{"compound": "amorphous-phase InGaZnO₄", "system": "reaction Zn-O + H2O → Zn-OH + H-O of one molecule with one Zn-O bond, at one 1.98 Å bond picked as typical, with the attacked Zn bonded to 4 O, and the leaving O to 3 Zn and 1 In at angles of 86°, 109° and 114° to the bond", "method": "PBE0-D3(BJ) on r2SCAN+rVV10 geometries", "remark": "a learned potential made the glass; the molecule falls apart with no barrier", "calculated cell bandgap at the Γ point after the reaction [eV]": 3.14}
{"compound": "alpha-quartz silicon(IV) oxide", "system": "N–B complex (NO–BSi), charge +1, spin 1/2, about C1 symmetry, nucleus: N with 1 O at 1.33 Å, 1 B at 1.54 Å and 1 Si at 1.89 Å, part of the defect and with the most spin", "method": "HSE06", "a_iso(¹⁴N) [MHz]": 35.1, "b(¹⁴N) in A∥ = a + 2b [MHz]": 37.2, "¹⁴N NQCC [MHz]": 4.83, "nuclear quadrupole coupling asymmetry η": 0.62, "integrated spin magnetization in the atom's Voronoi volume [electrons]": 0.664, "spin-up minus spin-down s occupation in the atom's PAW sphere [electrons]": 0.021}